Calculated properties

Formula, Case, Method, Remark, Result
Cd–Te oxidation by H2O2(aq) in CdTe modeled as the Cd(OH)(H2O)2-TeH cluster, "3 further explicit waters, etchant at 1 mol/L, a second alternative to the lowest path found, multistep oxidation", r²SCAN-D4/SMD//B3LYP-D4, "this method missed its lab check; rough, as a constrained structure stands in for a saddle; the metal has fewer neighbors than in many solids, so may react far more easily than its film; the metal may hold too few waters; ωB97M-V's barriers on metals are below measured ones", maximum Gibbs energy rise from the reactants or any minimum to a later transition state at 25 °C 49.8 kJ/mol
cleavage of the Ga–N bond by HF in water for the Ga(NH2)2(NH3)-NHGa(NH2)2(NH3) cluster model of GaN, "+3 explicit H₂O, c(etchant) = 1 mol/L, metal first coordinates the entering group, alternative to the most favorable path found", LC-ωPBE-D3(BJ)/SMD//B3LYP-D4, "this method missed its lab check; the metal has fewer neighbors than in many solids, so may react far more easily than its film; the metal may hold too few waters; ωB97M-V's barriers on metals are below measured ones; forms with a further bridge, which can be much lower, were left out", maximum Gibbs energy rise from the reactants or any minimum to a later transition state at 25 °C 71.1 kJ/mol
Si–O scission in Si(OH)3-OH by H3PO4(aq), "microsolvated with 1 extra explicit H₂O, c(etchant) = 1 mol L⁻¹, associative mechanism, an alternative to the lowest path found", PBE0-D3(BJ)/SMD//B3LYP-D4, this method missed its lab check, maximum Gibbs energy rise from the reactants or any minimum to a later transition state at 25 °C 54.6 kJ/mol
neutral aqueous hydrolysis of In(OH)2(H2O)–AsH2 (a cluster mimicking InAs) at the In–As bond, "no further explicit waters, etchant at 1 mol/L, hydrolysis", ωB97M-V/C-PCM//B3LYP-D4, "this method missed its lab check; the metal has fewer neighbors than in many solids, so may react far more easily than its film; the metal may hold too few waters; ωB97M-V's barriers on metals are below measured ones", maximum Gibbs energy rise from the reactants or any minimum to a later transition state at 25 °C 126.0 kJ/mol; common logarithm of the transition-state theory (TST) rate per bond per second in pure water at 25 °C -9.3